Simulation summary

Formula	Space group	Case	Functional	Remark	Result
B1 Ga3 N4	Cm	p-type carriers	HSE06 + spin-orbit coupling	-	maximum PF/τ at room temperature 5.4 ×10¹⁰ W/(m K² s); maximum PF/τ at 600 K 22 ×10¹⁰ W/(m K² s); maximum PF/τ at 900 K 46 ×10¹⁰ W/(m K² s)
Au1 P1	Imma	p-type carriers	r2SCAN + spin-orbit coupling	The undoped crystal's own electrons and holes change the coefficient by 10 μV/K or more up to 10¹⁸ per cm³ at 600 K and up to 10¹⁹ at 900 K, and the second set's often at heavier doping and lower temperature too. Those values hang on the gap, and on giving electrons and holes the same relaxation time. r2SCAN usually makes a gap too narrow. HSE06 gives these bands a gap of 1.19 eV	maximum PF/τ at room temperature 40 ×10¹⁰ W/(m K² s); maximum PF/τ at 600 K 78 ×10¹⁰ W/(m K² s); maximum PF/τ at 900 K 100 ×10¹⁰ W/(m K² s)
Cs2 In3	I4/mmm	p-type carriers	HSE06 + spin-orbit coupling	-	peak τ-scaled power factor σS²/τ at 900 K under the constraint abs(S) ≥ 100 μV K⁻¹ 15 ×10¹⁰ W/(m K² s)
ZrAl3-type Pd3Tl	-	p-type carriers	r2SCAN + spin-orbit coupling	The undoped crystal's own electrons and holes change the coefficient by 10 μV/K or more up to 10²¹ per cm³ at 300 K, up to 10²¹ at 600 K and up to 10²¹ at 900 K, and the second set's often at heavier doping and lower temperature too. Those values, of which some even have their sign reversed, hang on the overlap, and on giving electrons and holes the same relaxation time	maximum PF/τ at room temperature 0.39 ×10¹⁰ W/(m K² s); maximum PF/τ at 600 K 0.15 ×10¹⁰ W/(m K² s)